Calculated properties

DD-PBE0 on HSE06 geometries run on sapphire (alumina), vacancy on the aluminum sublattice, charge -2, spin 1/2, about C1 symmetry, nucleus: Al with 6 O at 1.83 to 1.95 Å, 1.87 Å from the atom with the most spin finished: quadrupole coupling constant CQ(²⁷Al) = -1.74 MHz, net spin within the atom's Voronoi cell = -0.007 electrons
PBEsol on HSE06 geometries run on wurtzite AlN (P63mc), vacancy of Al next to interstitial H, charge +1, spin 3/2, about Cs symmetry, nucleus: Al with 4 N at 1.87 to 1.88 Å, 1.88 Å from the atom with the most spin, mean of 2 alike, the higher in isotropic coupling's size of 2 such (remark: a state with opposed spins is lower; the ground state is unsure; the sign means little, as η is near 1) finished: quadrupole coupling constant CQ(²⁷Al) = 2.71 MHz